## ordered Ga1.5Al0.5O3 (R3), +0.8% isotropic strain within the (0001) plane
GFN1-xTB (tight binding) results
strain energy E_s: 1.217 meV per atom
mean in-plane stress (negative in compression): 2.340 GPa

## W2TeO9 (Cmmm), -3.6% uniaxial strain along [100]
PET-OMat-S (machine-learned potential) results
strain energy E_s: 22.29 meV per atom
σ_uniaxial (tensile > 0): -12.94 GPa

## GeSi2 (Imm2), +1.6% biaxial strain in the (001) plane
Tersoff (force field) results
strain energy E_s: 4.843 meV per atom
mean in-plane stress (negative in compression): 2.284 GPa

## α-Si3N4, (0001)-plane biaxial strain: +1%, cell clamped out of plane
GFN1-xTB (tight binding) results
strain energy E_s: 3.051 meV per atom
mean in-plane stress (negative in compression): 4.229 GPa

## Al2NP (P-4m2), +2.4% isotropic strain within the (110) plane
GGA-PBE results
strain energy E_s: 9.852 meV per atom
mean in-plane stress (negative in compression): 4.213 GPa

## Zr3Te2S (R32), +1.6% biaxial strain in the (0001) plane
BLYP results
strain energy E_s: 4.719 meV per atom
mean in-plane stress (negative in compression): 1.974 GPa

## AgCuAu2Sn2 (Cmcm), +2.4% biaxial strain in the (001) plane
GGA-PBEsol results
remark: doubtful
strain energy E_s: 10.60 meV per atom

## In5AlN6 (P-4m2), +0.75% biaxial strain in the (001) plane
LDA results
strain energy E_s: 0.699 meV per atom
mean in-plane stress (negative in compression): 1.022 GPa

## SnGe2 (P-6m2), -1% isotropic strain within the (0001) plane
GFN1-xTB (tight binding) results
strain energy E_s: 1.422 meV per atom
mean in-plane stress (negative in compression): -0.709 GPa

## AlGa2ScO6 (R3), uniaxially strained by -2.4% along [0001]
PET-OMAD-S (machine-learned potential) results
strain energy E_s: 4.251 meV per atom
σ_uniaxial (tensile > 0): -5.749 GPa

## Si3GeSn2 (Imm2), +1.5% biaxial strain in the (001) plane, other dimensions held
GFN1-xTB (tight binding) results
strain energy E_s: 5.473 meV per atom
mean in-plane stress (negative in compression): 2.212 GPa

## ordered BTa0.5Nb0.5O4 (I-4m2), uniaxially strained by +2% along [110]
MACE-MPA-0 (machine-learned potential) results
strain energy E_s: 2.357 meV per atom
σ_uniaxial (tensile > 0): 4.133 GPa

## W7Nb (P-4m2), +1.6% uniaxial strain along [100], other dimensions held
GFN1-xTB (tight binding) results
strain energy E_s: 8.599 meV per atom
σ_uniaxial (tensile > 0): 9.352 GPa

## W4S5Se3 (Cm), +3% biaxial strain in the (100) plane
PBE+D3(BJ) results
strain energy E_s: 26.15 meV per atom
mean in-plane stress (negative in compression): 7.375 GPa

## TaNb3C2N2 (Pmm2), -2.25% biaxial strain in the (100) plane, other dimensions held
GGA-PBE results
strain energy E_s: 27.99 meV per atom
mean in-plane stress (negative in compression): -18.91 GPa

## ordered Ga0.4Al0.6 (C2/m), -2.4% isotropic strain within the (001) plane
GGA-PBE results
remark: doubtful
strain energy E_s: 5.112 meV per atom

## Sr6Li2SbAsO12 (R-3), +0.8% isotropic strain within the (11-20) plane
GGA-PBEsol results
strain energy E_s: 1.001 meV per atom
mean in-plane stress (negative in compression): 1.505 GPa

## SnTiBa2O6 (P4/mmm), +0.5% isotropic strain within the (001) plane
rigid-ion Morse (force field) results
strain energy E_s: 0.522 meV per atom
mean in-plane stress (negative in compression): 1.239 GPa

## tetragonal perovskite SnSrO3, uniaxially strained by +2.25% along [001]
rigid-ion Morse (force field) results
strain energy E_s: 4.635 meV per atom
σ_uniaxial (tensile > 0): 4.794 GPa

## NiPt2TiSi4 (Pm), +0.8% isotropic strain within the (010) plane
PET-OMat-S (machine-learned potential) results
strain energy E_s: 0.681 meV per atom
mean in-plane stress (negative in compression): 0.902 GPa

## Na2ClBr (R-3m), +2% biaxial strain in the (10-10) plane
GGA-PBE results
strain energy E_s: 1.900 meV per atom
mean in-plane stress (negative in compression): 0.763 GPa

## ordered In0.625Ga0.375P0.375Sb0.625 (Pm), (100)-plane biaxial strain: +2.4%, cell clamped out of plane
GGA-PBEsol results
strain energy E_s: 11.37 meV per atom
mean in-plane stress (negative in compression): 2.580 GPa

## ordered NbAs0.125P0.875 (C2), +4.5% shear deformation between [100] and [010]
GGA-PBE results
strain energy E_s: 10.38 meV per atom
stress in shear: 4.681 GPa

## Mg6SiSnGe (Imm2), +0.8% isotropic strain within the (010) plane
PET-OMat-S (machine-learned potential) results
strain energy E_s: 0.836 meV per atom
mean in-plane stress (negative in compression): 0.726 GPa